[r²SCAN] Na2Dy2Cu4Sc2S9 in C2/m: enthalpy of formation = -1.6 eV per atom
[HSE] CuAl2AsSe2 in I-4m2: enthalpy of formation = -0.7 eV per atom
[r²SCAN] Lu8InAl7O24 in P-1: ρ = 8.44 g cm⁻³, formation energy ΔE_cp relative to the most competing phases = 39 meV atom⁻¹, cohesive energy = 6.74 eV per atom
[HSE] bismuth trioxide in R3: calculated energy band gap = 3.2 eV [measured: Bi2O3 (phase not stated): band gap = 2.8 eV (n-type)]
[r²SCAN] manganese mononitride in F-43m: V/N = 11 Å³ per atom
[r²SCAN] V5Ge3 in I4/mcm: site magnetic moment (max.) = 1.05 μB, saturation magnetic polarisation J_s = 0.00 T, magnitude of the spin polarisation P at the Fermi energy = 0.00 %, min(E_non-FM) − E_FM = -20 meV per magnetic atom
[r2SCAN+rVV10] SrNb2Se4(101) surface in P2_1/m: WF = 4.4 eV
[GGA-PBEsol] Zr5CSb3 in P63/mcm, (11-20) surface: γ_surf = 1.4 J/m^2
[r2SCAN+rVV10] chalcopyrite-ordered InGaAs2: calculated energy band gap = 0.5 eV [measured: Ga0.5In0.5As (alloy): band gap = 0.8 eV (polycrystal, 100 K, direct, n = 5e16 to 2.5e18 cm-3, photoconductivity)]
[r2SCAN+rVV10] Ni5Zn3GaAs in Cm: magnetic moment per atom = 0.0 μB/atom
[RPBE] MnCoAs2(01-11) surface in P-3m1, slab: large: E_ad of H using RPBE = 0.26 eV, E_ad of S using RPBE = -0.37 eV, RPBE adsorption energy difference E_ads(H) − E_ads(S) = 0.63 eV
[r²SCAN] PtGaSi in F-43m, (331) surface: γ_surf = 1.2 J/m^2